formula; symmetry; system; method; result
Bi3Fe2GaO9; Cc; -; r2SCAN+U; G 41.8 GPa
SnV2O7; Pa-3; -; r²SCAN; "ω_max(Γ) without LO-TO splitting 1055 cm^-1; position of the strongest Raman peak between 700 and 1400 cm⁻¹ 1023 cm^-1; Raman scattering efficiency of the strongest peak in the 700–1400 cm⁻¹ range 173.8 10⁻⁹ per cm and steradian; Raman area ratio A_peak/A_total (strongest peak within 700–1400 cm⁻¹ over full spectrum) 28 %; total Raman dS/dΩ (non-LO modes, 700–1400 cm⁻¹) 302.8 10⁻⁹ per cm and steradian"
AlSi4C4N; R3m; -; HSE; theoretical energy band gap 2.09 eV
ZrPd2; I4/mmm; -; r²SCAN; "theoretical density 9.79 g/cm^3; decomposition energy (negative if stable) 11 meV per atom; atomisation energy per atom 5.41 eV atom⁻¹; density of states at the Fermi level 0.58 per eV per atom"
Cu3VSe4; P-43m; -; r²SCAN; "theoretical density 5.32 g/cm^3; decomposition energy (negative if stable) -124 meV per atom; atomisation energy per atom 3.88 eV atom⁻¹"
KGaSnSi4P2; P3m1; -; r2SCAN+rVV10; bulk modulus B0 60 GPa
rhombohedral CuScO2; -; temperature: 300; Boltzmann equation in r2SCAN+U; "mean fractional linewidth ⟨Γ/ω⟩ at T = 300 K from the r2SCAN+U phonon Boltzmann equation 1.60 %; coherence fraction κC/κL at 300 K (r2SCAN+U, BTE) 0.60 %"
Ir4Ge3As2Se3; P1; -; r2SCAN+rVV10; bulk modulus B0 157 GPa
trirutile Cr2MoO6; -; -; HSE06, on the structure from r2SCAN+U, of the electrons alone, at long wavelengths; "n (HSE06) 2.550; HSE06 birefringence 0.156"
Ru2ZrSn; Fm-3m; -; r²SCAN; formation energy from the elements -0.66 eV atom⁻¹
AcAu5; P6/mmm; -; HSE06, intrinsic part, bands filled at 300 K; "spin Hall conductivity (HSE06) 831 ħ/e S/cm; collinear spin Hall conductivity from HSE06 with spins parallel to the spin current 442 ħ/e S/cm"
Zr6TiN6H2; R3m; -; r²SCAN; formation energy from the elements -1.65 eV atom⁻¹